Calculated properties

With r2SCAN ΔSCF on r2SCAN+rVV10 geometries, we obtain for a surface Ru atom (bonded to 9 Ru, and to Si of the adsorbate; level with the adsorbate-free surface's top heavy atom) beside reacted SiMe3(OEt) (split into C4H11OSi (on Ru) and CH3 (on Ru)) on bare Ru(0001) slab (0.99 nm⁻² coverage) (remark: its lab check passed, but had no case like this; other products may be lower) a binding energy of the Ru 3d5/2 photoemission line (zero at the Fermi level, calibrated using one measured line) of 279.58 eV, a Ru 3d5/2 chemical shift referenced to the substrate's own Ru 3d5/2 line of -0.41 eV, an initial-state part of BE(Ru 3d5/2) − BE(substrate Ru 3d5/2) of -0.43 eV and a Ru 3d5/2 core-level shift from the substrate line (final-state part only) of 0.02 eV.
With HSE06 + Boltzmann transport with a constant relaxation time, we obtain for hexagonal BaAg$_2$ (space group P6/mmm, hexagonal) (after r2SCAN structural relaxation) (remark: the same calculation in r2SCAN missed its lab check on Hall coefficients for a constant mean free path) an ordinary R$_H$ (B ∥ a, B → 0, 295 K) of -4.34 ×10⁻¹⁰ m³/C, a R$_H$ (ordinary, B → 0, B ∥ c, T = 295 K, negative if electron-like) of -4.73 ×10⁻¹⁰ m³/C and an ordinary ⟨R$_H$⟩ (295 K, B → 0, orientation average) of -4.47 ×10⁻¹⁰ m³/C.
With scalar-relativistic ωB97M-V, we obtain for a pair of neutral Cl and Pb atoms in vacuum (collision treated classically, repulsive wall only, lowest state found, as a function of relative translational energy) (remark: not checked against measurements) a transport cross section at 100 eV of 4.68 Å², a transport cross section at 300 eV of 2.85 Å², a transport cross section at 1000 eV of 1.53 Å² and a transport cross section at 3000 eV of 0.778 Å².
With r2SCAN-D4//ωB97X-D3(BJ), we obtain for SiOF⁺ formation from gas-phase SiOF$_2$ (e⁻ + SiOF$_2$ → SiOF⁺ + F + 2e⁻) (remark: not checked against measurements) a 0 K thermochemical threshold energy of 16.26 eV.
Calculations on La-doped polar orthorhombic ZrO$_2$ (Pca2₁) with La on 6.25% of cation sites, compensating vacancies on 1.56% of O sites, and the dopants filling adjacent cation planes normal to b in turn (0 GPa, relaxed Zr$_{30}$La$_2$O$_{63}$ supercell, single domain, 1-axis on the long axis, 3-axis on the polarization vector as defined from cubic fluorite) with PBEsol (remark: not checked against measurements) yield an elastic stiffness coefficient c11 (Voigt notation) of 328 GPa, an elastic stiffness coefficient c22 (Voigt notation) of 351 GPa, an elastic stiffness coefficient c33 (Voigt notation) of 347 GPa, an elastic stiffness coefficient c23 (Voigt notation) of 124 GPa, an elastic stiffness coefficient c13 (Voigt notation) of 104 GPa and an elastic stiffness coefficient c12 (Voigt notation) of 133 GPa.
With r2SCAN+rVV10, we obtain for a full inhibitor layer of 1,3-dimethylimidazol-2-ylidene (bound by IMe + H* → C5H9N2*) on methylated amorphous SiO$_2$ as a model for SiOCH, with 2.8 Si–CH$_3$ nm⁻² and 1.4 OH nm⁻² (1.45 nm² slab cell, inhibitor loading 0.7 molecules/nm²) (remark: one more molecule would fit; one patch of a glass that a learned potential made; the slab may have a lower form; this layer may not form) a top of the occupied states of the slab on the absolute (vacuum) energy scale of -6.06 eV and an E$_{CBM}$ − E$_{vac}$ of the slab of -1.47 eV.
With r2SCAN, we obtain for an In atom (neighbours O at 2.08, 2.19, 2.21, 2.23 and 2.48 Å; H at 1.82 Å; nearest metal In at 3.29 Å; 1.82 Å from the defect) at interstitial H (charge -1; as H on metal; nearest metals In at 1.8 Å, In at 2.0 Å, In at 3.1 Å, In at 3.4 Å and In at 3.4 Å) in glassy In$_2$O$_3$ (remark: not checked against measurements; a learned potential made the glass; usually not the lowest form at this charge; includes a lasting rearrangement of the glass; without the cell's charged background, about 0.2 eV higher per unit of positive charge; with the core hole its sign may differ) an initial-state In 1s core-level binding energy shift relative to the In average in the defect-free film of 0.05 eV and an initial-state In 1s core-level binding energy shift relative to the same atom in the defect-free structure of -0.06 eV.
Calculations on the (110) face of copper with one phosphorus atom incorporated substitutionally in its first atomic layer with rev-vdW-DF2 yield a height of P relative to the top atomic plane of the clean surface of -0.05 angstrom, a displacement Δr of P from its nominal lattice site of 0.05 angstrom, a shortest d(P–Cu) of 2.42 angstrom, a Bader charge of the phosphorus atom of -0.43 e and a maximum host-atom displacement Δr$_{max}$ of 0.06 angstrom.
With HSE06 on r2SCAN geometries, we obtain for a Ga atom (neighbours O at 1.83, 1.85 and 1.93 Å; H at 1.55 Å; nearest metal Ga at 2.73 Å; 1.55 Å from the defect) at an O vacancy holding one H (charge +1; as H on metal; the missing O was bonded to 3 In and 1 Ga; nearest metals Ga at 1.9 Å, In at 2.5 Å, In at 2.5 Å, In at 2.6 Å and Ga at 3.3 Å) in a-InGaZnO$_4$ at a low density of 5.53 g/cm³ (remark: such values missed their lab check; a learned potential made the glass) a nuclear quadrupole coupling constant C_Q of ⁷¹Ga of -28.9 MHz and an EFG tensor asymmetry of 0.56.
Calculations on an O atom (bonded to 3 In and 1 Zn; 2.89 Å from the defect) at an O vacancy holding two H (charge 0; as two H on metals; the missing O was bonded to 4 In; nearest metals In at 2.1 Å, In at 2.1 Å, In at 2.3 Å, In at 2.5 Å and In at 3.5 Å) in amorphous indium-zinc oxide (1:1 In:Zn) with r2SCAN (remark: such values missed their lab check; a learned potential made the glass; includes a lasting rearrangement of the glass) yield a ¹⁷O C_Q of 1.37 MHz and an EFG tensor asymmetry of 0.59.
Calculations on Bi substituting for Au at an intrinsic stacking fault (ISF) on (111) in cubic Au (space group Fm$\bar{3}$m, cubic) (relative to the bulk site) with r2SCAN (VASP) (remark: not checked against measurements) yield an E$_{site}$ at d = 1.2 Å from the fault center (hexagonal layer) of -0.123 eV, a relative energy of the site with local cubic stacking at a distance of 3.6 Å from the middle of the fault of -0.053 eV, a relative energy of the site with local cubic stacking at a distance of 6.0 Å from the middle of the fault of -0.012 eV and a relative energy of the site with local cubic stacking at a distance of 10.7 Å from the middle of the fault of 0.000 eV.
Calculations on the gas-phase reaction MoOCl4 + cyclo[OSiH2OSiH2OSiH2] → MoO(OSiH2OSiH2OSiH2Cl)Cl3 (second reactant: a molecular model of a siloxane ring of three Si; surface modeled: silica) with ωB97M-V//ωB97X-D3(BJ) (remark: not checked against measurements; the new group bends back onto the metal, which a surface may not allow) yield a molar reaction enthalpy Δ$_r$H at T = 298 K of -49.7 kJ mol⁻¹, a ΔG of reaction at 100 °C and 1 bar of 12.3 kJ mol⁻¹, a ΔG of reaction at 200 °C and 1 bar of 29.0 kJ mol⁻¹, a ΔG of reaction at 300 °C and 1 bar of 45.6 kJ mol⁻¹ and a ΔG of reaction at 400 °C and 1 bar of 61.9 kJ mol⁻¹.
With transition-state theory on optB88-vdW//r2SCAN+rVV10, we obtain for the reaction AlEt3 → AlEt2* + Et* (AlEt3 = triethylaluminium) at a full inhibitor layer of (dimethylamino)trimethylsilane (bound by SiMe3(NMe2) → SiC5H14N* + ½ H2; 2.0 per nm²) on Mo(110) (clean surface) (1.54 nm² slab cell, gas phase at 10 Pa) (remark: not checked against measurements; the inhibitors move aside, over an unknown barrier; with estimated vibrations) an activation energy of the reaction from the adsorbed state, from the local Arrhenius slope at 250 °C of 0.23 eV, a log10 of the first-order rate constant for reaction of the adsorbed species, in s⁻¹, at 250 °C of 10.8, a log10 of the reverse rate constant in s⁻¹ at 250 °C of 4.4 and a log10 of the reactive sticking coefficient at 250 °C of -2.7.
With r2SCAN, we obtain for substitutional Ti on W sites at the (112)[1$\bar{1}$0] symmetric tilt grain boundary of C11b-WSi$_2$ (Γ = 1/0.82 atoms/nm²) (remark: not checked against measurements) an E$_{seg}$,min (from a substitutional site in bulk WSi$_2$, negative if bound) of -0.88 eV.
Calculations on a Zn atom (bonded to 4 O at 1.93 to 2.08 Å) in amorphous In-Ga-Zn-O (In:Ga:Zn = 2:2:1) (non-defective cell, melt-quench realization 7) with LAK on r2SCAN geometries (remark: such values missed their lab check; a learned potential made the glass) yield a ⁶⁷Zn quadrupolar coupling constant C_Q of 16.5 MHz.
Calculations on rutile TiO$_2$ with 2 Ti replaced by Ce in a supercell of 8 formula units (one quasi-random cell, stress-free, space group P1, the ideal rutile cell's axes a ≤ b, single domain at 0 K and fixed strain) with r2SCAN+rVV10 with PBEsol's Born charges and ε∞ (remark: this method missed its lab check; the rutile cell is partly reconstructed; the cell is polar, so this may be a frozen ferroelectric's response; undoped rutile TiO2 comes out much too soft) yield a lowest eigenvalue of ε(0) of 54.1, an intermediate principal static dielectric constant of 60.3 and a largest principal static dielectric constant of 75.2.
With rev-vdW-DF2, we obtain for Rh(Me-amd) adsorbed on Rh(111) (Me-amd: N,N'-dimethylacetamidinate) (remark: this method missed its lab check) a formation energy ΔE$_f$ with respect to solid rhodium and gaseous CH$_4$, NH$_3$ and H$_2$ of 4.47 eV.
Calculations on gas-phase fragmentation of the HfH$_2$Cl$_2$⁻ anion to H⁻ and neutral HfHCl$_2$ with ωB97M-V//ωB97X-D3(BJ) (remark: not checked against measurements) yield a dissociation energy D_0 of 3.45 eV.
With transition-state theory on rev-vdW-DF2//r2SCAN+rVV10, we obtain for tetraisopropoxohafnium adsorbed on a-Al$_2$O$_3$ (7.2 OH/nm²) (A = 2.22 nm² per cell) (remark: not checked against measurements; includes a surface proton's move; one patch of a glass that a learned potential made; the slab has a lower form) an activation energy for molecular desorption from the Arrhenius equation at 250 °C of 2.20 eV, a common logarithm of k$_{des}$ in s⁻¹ for the molecularly adsorbed species leaving intact at 150 °C of -3.4, a common logarithm of k$_{des}$ in s⁻¹ for the molecularly adsorbed species leaving intact at 250 °C of 1.6, a common logarithm of k$_{des}$ in s⁻¹ for the molecularly adsorbed species leaving intact at 350 °C of 5.0 and a common logarithm of k$_{des}$ in s⁻¹ for the molecularly adsorbed species leaving intact at 450 °C of 7.4.
Calculations on a freestanding 0.59 nm (001) film of tetragonal NbAs (space group I4$_1$md, tetragonal) (asymmetric slab of 4 atomic layers, ordered F adlayer (8.3 atoms/nm²) on the Nb-terminated top surface, 300 K, transport along the lower-conductivity in-plane <100> direction) with r2SCAN (remark: not checked against measurements; magnetic here, unlike the bulk, perhaps spuriously; functionals differ widely on its moments) yield a Sharvin conductance per unit width with E$_F$ shifted by -0.2 eV of 2.95 G₀/nm, a Sharvin conductance per unit width with E$_F$ shifted by -0.1 eV of 2.52 G₀/nm, a Sharvin conductance per unit width with E$_F$ shifted by +0.1 eV of 1.80 G₀/nm and a Sharvin conductance per unit width with E$_F$ shifted by +0.2 eV of 1.89 G₀/nm.
Calculations on the band of the Ge-Si stretch of SiH3 bonded to Ge (one mode per cell) at the reacting site after the step SiH4(g) → SiH3* + H* (at the two atoms of one dimer (bare Ge and bare Ge)) on Si(001)-(2×1):H surface (termination intact outside the sites involved) (in-plane cell area of 2.4 nm²) with PBEsol (remark: the product may have lower forms) yield a harmonic frequency of 342 cm-1.
With HSE06 on r2SCAN geometries, we obtain for an O atom (bonded to 2 In, 1 Ga and 1 Zn; 3.96 Å from the defect) at interstitial H (charge -1; as a hydroxyl; nearest metals In at 2.4 Å, In at 2.5 Å, In at 2.9 Å, Ga at 2.9 Å and Ga at 3.3 Å) in amorphous In-Ga-Zn-O (In:Ga:Zn = 3:1:1) (remark: such values missed their lab check; a learned potential made the glass; metals trap two of the electrons, and in HSE06 such forms are almost never as stable as charge +1; the sign means little, as η is near 1) a ¹⁷O C_Q of -1.28 MHz.
With harmonic transition-state theory on optB88-vdW//rev-vdW-DF2, we obtain for N(CH$_3$)$_2$(a) + CH$_3$OH(a) → HN(CH$_3$)$_2$(a) + CH$_3$O(a) on a W(110) surface (remark: the same calculation in rev-vdW-DF2 missed its lab check on barriers) a common logarithm of the rate constant of the forward reaction in s⁻¹ per site, at 200 °C and unit coverages of 8.2, a common logarithm of the rate constant of the forward reaction in s⁻¹ per site, at 300 °C and unit coverages of 9.0, a common logarithm of the rate constant of the forward reaction in s⁻¹ per site, at 400 °C and unit coverages of 9.5 and a log10 k$_b$ (s⁻¹ per site, unit coverages) at 300 °C of 3.2.
With HSE06 on r2SCAN geometries, we obtain for an O atom (bonded to 3 In; 2.54 Å from the defect) at interstitial H (charge +1; as a hydroxyl; nearest metals In at 2.6 Å, In at 2.7 Å, In at 2.8 Å, Ga at 2.9 Å and In at 3.5 Å) in amorphous indium-gallium oxide (3:1 In:Ga) (remark: such values missed their lab check; a learned potential made the glass) a ¹⁷O C_Q of 5.84 MHz.
With transition-state theory on HSE06-D3(BJ)//r2SCAN+rVV10, we obtain for tetraisopropoxohafnium adsorbed on amorphous Si$_3$N$_4$ film surface with NH$_2$ and NH site densities of 4.3 and 4.3 nm⁻², respectively (2.33 nm² slab cell, gas phase at 10 Pa) (remark: not checked against measurements; one patch of a glass that a learned potential made; the slab has a lower form) a log10 of the equilibrium site occupancy (fraction of sites) by the intact molecule at 250 °C, neglecting reactions of -0.2.
With rev-vdW-DF2, we obtain for SiClI adsorbed on Si-terminated C54-TiSi2(111) (remark: some starts fell apart, so it may be short-lived) a closest Si(ads)–Ti(surf) contact of 2.48 angstrom, a nearest-neighbour distance from adsorbate Si to surface Si of 2.54 angstrom, a Cl–Si bond distance in the adsorbate of 2.10 angstrom and a Si–I bond distance in the adsorbate of 2.52 angstrom.
With r2SCAN+rVV10//rev-vdW-DF2, we obtain for the reaction SiF3CH3* → SiF2CH3* + F* on Si-terminated tetragonal MoSi2(112) precovered with 14.5 F per nm² (1.24 nm² cell) (remark: the same calculation in rev-vdW-DF2 missed its lab check on clean surfaces' barriers; the layer has a lower arrangement that the search missed; the surface itself rearranges; counts from the reactant's rearranged layer; the top may be too high, as its layer is in a higher form than the reactant's; may include a further rebuilding of the surface) a transition-state level on the energy profile, with the gas-phase reactant as zero of 2.09 eV and a ΔE$_a$,app (covered − clean), with gas-phase reference states of 1.45 eV.
With rev-vdW-DF2, we obtain for an adlayer of atomic O on Al-terminated γ-TiAl(110) (1.37 nm² cell) (remark: not checked against measurements; the surface itself rearranges; may be far too high, as forms that rebuild the surface were set aside) an integral formation energy per adsorbate at 19.0 nm⁻², referred to gaseous O$_2$ of -4.66 eV.
Calculations on a Ga atom (neighbours O at 1.83, 1.84, 1.84 and 1.89 Å; nearest metal Zn at 2.98 Å; 2.34 Å from the defect) at interstitial H (charge 0; as H on metal; nearest metals Zn at 1.8 Å, Zn at 2.3 Å, Zn at 2.3 Å, Ga at 2.3 Å and Ga at 2.5 Å) in amorphous In-Ga-Zn-O (In:Ga:Zn = 4:1:1) with r2SCAN (remark: a learned potential made the glass; the structure isn't a minimum in HSE06; this form is never the stable one in HSE06) yield a site-projected s spin magnetisation (PAW sphere) of -0.003 electrons, an α minus β p-electron population in the atom's PAW sphere of -0.004 electrons and a d contribution to the atomic spin moment inside the PAW sphere of 0.002 electrons.
With r2SCAN + SOC, we obtain for orthorhombic Li$_4$Ba$_3$Sb$_4$ (space group Immm, orthorhombic) (r2SCAN-relaxed structure, a < b < c) (remark: without dispersion, so weakly bound layers or chains may lie too far apart; its Fermi surface is small, so slight doping could change this greatly; it has a gap, or nearly one, in some functional, so may be no metal) a ρλ along the a axis at constant λ of 323 ×10⁻¹⁶ Ω m², a product of bulk resistivity and electron mean free path for current along b, with constant mean free path of 167 ×10⁻¹⁶ Ω m², a ρ₀λ product along c (constant mean free path approximation) of 1710 ×10⁻¹⁶ Ω m² and a constant-mean-free-path ρλ (harmonic mean over the three principal axes) of 311 ×10⁻¹⁶ Ω m².
Calculations on O interstitial in amorphous Ga-Zn-O (Ga:Zn = 2:1) (at a site where it rests at charge 0 as a peroxide ion, with O bonded to Ga at 1.89 Å, Ga at 2.00 Å, Zn at 2.45 Å, and O bonded to Zn at 1.97 Å, Ga at 2.07 Å) with r2SCAN (remark: a learned potential made the glass; not checked against measurements, and a related check on crystals missed; one site in one model) yield a (0/2−) CTL above the VBM of 0.85 eV.
With rev-vdW-DF2//r2SCAN+rVV10, we obtain for ZrCl4 adsorbed on a-HfO$_2$ (6.7 OH/nm²) (A = 1.19 nm² per cell) (remark: not checked against measurements; includes a surface proton's move; one patch of a glass that a learned potential made) an adsorption energy for molecular (undissociated) adsorption, negative if favourable of -2.25 eV.